Simulation summary

compound & symmetry & system & theory & remark & result & lab value \\
\hline
1T-Ta₂CS₂ & P3̄m1, no. 164 & - & vdW-DF-cx & - & mass density 9.24 g/cm3; ΔE vs. competing phases 17 meV per atom; N(EF) 0.25 per eV per atom & - \\
ZrTcGe & P4/nmm & - & r²SCAN & - & largest atomic magnetic moment 0.77 μ_B; saturation magnetisation μ_0M_s 0.22 T; absolute DOS spin polarization at EF 21 %; magnetic energy difference ΔE = E_other − EFM (lowest-energy other order) 18.6 meV per magnetic atom & - \\
C6 Li1 & P6₃/mmc, no. 194 & - & phonons alone in r2SCAN, at 300 K & - & electronic mean free path ℓ at room temperature calculated with r²SCAN 33.6 nm & - \\
B6 Mg1 V2 & R3̄m, no. 166 & (011̄2) surface plane & r²SCAN & - & E_surf 2.8 J m⁻² & - \\
Cu1 F2 O2 Rb3 & Pmma, no. 51 & - & HSE06 & - & calculated smallest direct gap 3.44 eV; calculated Eg^SOC 3.08 eV & - \\
rock-salt GaAs & Fm-3m & (311) surface & r²SCAN & perhaps lowered by a distortion & E_surf 0.2 J m⁻² & GaAs (zinc-blende, F-43m): surface energy 0.86 J/m² ((110) face) \\
Mg2 O8 Ti3 & P6₃mc, no. 186 & - & r2SCANh & without LO-TO splitting & highest optical phonon frequency at Γ 749 cm⁻¹ & - \\
Os3Ge4As3 & Im-3m & temperature: 300 & Boltzmann equation in r2SCAN+rVV10 & - & average κ_lat (r2SCAN+vdW, 300 K) 13.4 W m-1 K-1; lattice contribution to the thermal conductivity along the least conducting axis at room temperature, calculated by solving the BTE with the r²SCAN functional 13.43 W m-1 K-1; anisotropy factor κ_lat(max)/κ_lat(min) at room temperature from the BTE with the r2SCAN meta-GGA 1.00; average frequency-normalised phonon linewidth at room temperature (Boltzmann transport, r2SCAN) 0.32 %; off-diagonal fraction κOD/κL at room temperature (BTE, r2SCAN) 2.46 % & - \\